DFT results

Crystal & Space group & Case & Functional & Remark & top zone-centre optical mode [cm-1] \\
\hline
fluorite-type CuAl2 & - & -3% biaxial strain in the (001) plane, other dimensions held & DFT-r2SCAN & without LO-TO splitting & 337 \\
TaHfO4 & P21/c & - & MACE-MPA-0 (machine-learned potential) & without LO-TO splitting & 601 \\